Calculated properties

Crystal & Symmetry & Case & Method & Result \\
\hline
GeInO3 & P-31m & positive charge carriers (holes) & HSE06 + spin-orbit coupling & absolute Seebeck coefficient S(T = 300 K) at doping level N = 1e+18 cm⁻³ 560 uV/K; absolute Seebeck coefficient S(T = 300 K) at doping level N = 1e+19 cm⁻³ 364 uV/K; absolute Seebeck coefficient S(T = 300 K) at doping level N = 1e+20 cm⁻³ 180 uV/K; absolute Seebeck coefficient S(T = 300 K) at doping level N = 1e+21 cm⁻³ 68 uV/K \\
AlBaF7Zn & P21/c & - & r2SCAN & conduction-band Fröhlich electron–phonon coupling constant 4.48; Eb (electron polaron) 210 meV; electron polaron effective mass 1.8 m_0; average longitudinal optical (LO) phonon energy 44 meV \\